First-principles data

GLLB-SC predicts that Cd4SSe2Te (space group Amm2) has a calculated VBM–CBM gap of 0.83 eV.

PBEsol+DMFT gives L10 martensite FeNi2Ga a largest long-lived d-shell local moment in the paramagnetic state of 2.268 μ_B and a largest instantaneous d-shell moment m_inst of 2.554 μ_B.